C on N's site next to Ge on Al's site in wurtzite AlN (P63mc) (charge +1, spin 1/2, about Cs symmetry, nucleus: N with 4 Al at 1.89 to 1.91 Å, 3.02 Å from the atom with the most spin, mean of 2 alike) was studied in r2SCAN on HSE06 geometries (remark: in a test radical the isotropic part was over 25% off the all-electron value), where its isotropic ¹⁴N hfcc equals 5.98 MHz and its axial part b of the ¹⁴N hyperfine interaction (A∥ = a_iso + 2b) equals 3.14 MHz.
Within r2SCAN+rVV10, one Ar atom in silicon-rich amorphous SiN:H containing 13 at.% hydrogen (modeled as Si52N56H16) (at one cell's bottleneck, in a ring of 8 Si and 5 N atoms, centred 1.39 Å from the nearest atom of the undisturbed glass, closest contact Ar to H 2.13 Å, at the transition state) (remark: the glass is a bond-switching model) is found to have a net Bader charge of the argon atom of -0.06 e, a maximum host-atom displacement of 1.43 angstrom and a deformation energy of the glass of 1.34 eV.
The recoil ejection of HfCl from the surface of Cl-modified a-HfO2 (O → 2 Cl, 2.5 per nm²), initially bare (Hf at z_top − 3.63 Å (z_top = highest atom), HfCl kicked as one unit along the outward normal with its shared ligands, bonded to the surface via 3 Hf-O, 3 Hf-Cl and 1 Cl-Hf, A = 1.19 nm², T = 0 K) was studied in DFT (r2SCAN) (remark: a learned potential made the glass), where its mean Bader charge on the bonded Cl neighbors before the kick equals -0.68 e, its mean Bader charge on the bonded Hf neighbors before the kick equals 2.62 e and its mean Bader charge on the bonded O neighbors before the kick equals -1.27 e.
Within PBE0-D3(BJ)//ωB97X-D3(BJ), the gas-phase ligand exchange Mo(C2H5)Cl3 + Zn(C2H5)2 → Mo(C2H5)2Cl2 + Zn(C2H5)Cl (remark: not checked against measurements) is found to have an enthalpic barrier at 298 K from infinitely separated reactants along the triplet reaction path of 2.8 kJ mol⁻¹.
The (Vac_Ga + Be_Ga) complex in wurtzite GaN (P6_3mc) (overall spin moment 2 μB when the defect charge is +2, 1 μB when it is +1) was studied in HISS (remark: the same atoms are lower as another defect; such values missed their lab check), where its vertical photoluminescence energy for electron capture at charge +2 equals 2.24 eV, its E_abs for electron photoemission to the conduction band from q = +1 (vertical) equals 3.77 eV, its Eem^vert (h⁺ capture, initial q = +1) equals 0.29 eV and its vertical photoionisation energy for hole release from charge state +2 equals 1.82 eV.
Within r2SCAN+rVV10//rev-vdW-DF2, Ir(Me-amd)(CO)2* -> Ir(CH3NC(CH3)NCH2)(CO)2* + H* on Ir(111) with 5.6×10¹⁴ CO cm⁻² preadsorbed (1.61 nm² cell, Me-amd: N,N'-dimethylacetamidinate) (remark: the same calculation in rev-vdW-DF2 missed its lab check on clean surfaces' barriers; it binds differently on the clean surface) is found to have a ΔEa,app (covered − clean), with gas-phase reference states of 1.13 eV.
The (Si_Ga + Ca_Ga) complex in monoclinic Ga2O3 (charge +1, spin 1/2, on the Ga site with 4 O at a mean 1.84 Å and the Ga site with 6 O at a mean 2.00 Å, about C1 symmetry, nucleus: O with 2 Ga at 1.91 to 2.06 Å and 1 Ca at 2.32 Å, with the most spin) was studied in r2SCAN on HSE06 geometries (remark: in a test radical the isotropic part was over 25% off the all-electron value), where its isotropic hyperfine parameter a for ¹⁷O equals -90.4 MHz and its ¹⁷O dipolar hyperfine coupling T (A∥ = a_iso + 2T) equals -109 MHz.
Within DFT (r2SCAN), an O atom (bonded to 3 Ga; 2.98 Å from the defect) at an O vacancy (charge +2; the missing O was bonded to 2 Ga; nearest metals Ga at 2.7 Å, Ga at 2.7 Å, Ga at 2.9 Å, Ga at 2.9 Å and Ga at 3.4 Å) in amorphous In-Ga oxide (In:Ga = 1:5) (remark: such values missed their lab check; a learned potential made the glass; includes a lasting rearrangement of the glass) is found to have a ¹⁷O C_Q of 5.74 MHz and a η (EFG) of 0.28.
A Zn atom (bonded to 6 O; to 5 O without the defect; 3.92 Å from the defect) at interstitial H (charge -1; as H on metal; nearest metals Zn at 1.7 Å, In at 2.0 Å, Zn at 2.7 Å, In at 2.8 Å and Zn at 2.9 Å) in amorphous indium zinc oxide with an atomic In:Zn ratio of 1:2 was studied in LAK on r2SCAN geometries (remark: such values missed their lab check; a learned potential made the glass; usually not the lowest form at this charge; includes a lasting rearrangement of the glass; the sign means little, as η is near 1), where its ⁶⁷Zn NQCC (C_Q) equals -11.0 MHz.
The reaction O-SiMeCl2* + NH3 → O-SiMeCl(NH2)* + HCl (co-reactant's ligand exchange; following O-H* + SiMeCl3 → O-SiMeCl2* + HCl; the grafted Si is bonded to one O of the surface) on low-cristobalite SiO2(101) carrying 4.9 single (Q³) SiOH groups per 100 Å² (cell area 1.63 nm²) was studied in HSE06-D3(BJ)//r2SCAN+rVV10, where its theoretical E_LUMO − E_HOMO of the thin slab before the step (surface states counted) equals 7.64 eV, its highest occupied level of the slab relative to the vacuum level before the reaction equals -8.87 eV, its E_LUMO of the slab vs. vacuum (before the step) equals -1.22 eV, its theoretical post-reaction bandgap of the thin slab with surface states included and any volatile product desorbed equals 6.90 eV, its E_HOMO − E_vac of the slab after the reaction step with any gaseous product removed equals -8.12 eV and its post-reaction slab LUMO (vs. vacuum, any volatile product removed) equals -1.22 eV.
a vacancy of O at the 180° domain wall on (11-20) in wurtzite ZnO (the armchair inversion boundary, charge 0, one defect per 116 Å² of wall, wall moving held flat) was studied in r2SCAN+rVV10 (remark: not checked against measurements), where its barrier to the wall stepping through the defect in the more favorable direction equals 0.939 eV, its activation energy for the domain wall to step through the defect (harder direction) equals 0.939 eV, its overall energy barrier for the domain wall to pass the defect, easier direction equals 1.072 eV, its overall DW propagation barrier across the defect site (harder direction) equals 1.072 eV and its barrier to domain-wall motion in the defect-free reference, same wall area equals 0.975 eV.
Rh_Al in α-Al2O3 (R-3c) (charge -2, spin 1, about C3 symmetry, nucleus: Al with 6 O at 1.91 to 1.93 Å, 2.66 Å from the atom with the most spin) was studied in r2SCAN on HSE06 geometries, where its e²qQ/h of ²⁷Al equals 1.46 MHz and its spin-up minus spin-down electron count in the atom's Voronoi cell equals -0.004 electrons.